DFT results

crystal	symmetry	method	computed band gap [eV]
Pb3SrS4	R-3m	r2SCAN+rVV10	1.2
Ba2LaRuO6	C2/m	HSE06 hybrid DFT	2.4